Simulation summary

Task: estimate the r2SCAN meta-GGA result for a Ru_Co center in AlCoMn2 [No. 216] (substitution level 1/8).
Answer: substitutional energy -0.3 eV

Q: What does r2SCAN meta-GGA give for a Pt_Ag center in AgAu2 [No. 139] (substitution level 1/9) (remark: doubtful)?
A: The substitutional energy is 0.0 eV.

Q: What does HSE06 hybrid DFT give for a Cu_Pd center (site 4 of 4) in AuPd8Y3 [No. 8] (substitution level 1/24)?
A: The substitutional energy is 0.3 eV.

Q: What does DFT (PBEsol) give for a Ba_Y center (15-fold site) in Si3Y5 [No. 193] (substitution level 1/20)?
A: The substitutional energy is 1.7 eV.

Task: estimate the r2SCAN meta-GGA result for Cd substituting for Al (site 2 of 2) in Ga2AlAs3 [R3] (1 in 4).
Answer: substitutional energy 1.6 eV

Q: What does PET-OMAD-S (machine-learned potential) give for Y substituting for Sn in Ti2Sn [P63/mmc] (1 in 12)?
A: The substitutional energy is 2.9 eV.

Task: estimate the PET-MAD-S 1.6 (machine-learned potential) result for a Sr_Ca center in Al2CaNi3 [No. 191] (substitution level 1/6).
Answer: substitutional energy 0.5 eV

Q: What does SevenNet-0 (machine-learned potential) give for an As_N center in N2Sc4Se3 [No. 12] (substitution level 1/6)?
A: The substitutional energy is 2.0 eV.

Task: estimate the r2SCAN meta-GGA result for Mg substituting for Ag in Ca2AgAl7 [P4mm] (1 in 4) (remark: doubtful).
Answer: substitutional energy 1.0 eV

Task: estimate the r²SCAN-L result for an Al_Si center (site 5 of 7) in GeSi15 [No. 146] (substitution level 1/30) (remark: doubtful: it includes the strain energy of another functional's geometry).
Answer: substitutional energy 0.3 eV

Task: estimate the DFT (PBEsol) result for a W_Pt center in fluorite-type In2Pt (substitution level 1/8).
Answer: substitutional energy 4.4 eV

Task: estimate the HSE06 hybrid DFT result for a Cd_Sn center in C2Hf3Sn [No. 194] (substitution level 1/6).
Answer: substitutional energy 0.4 eV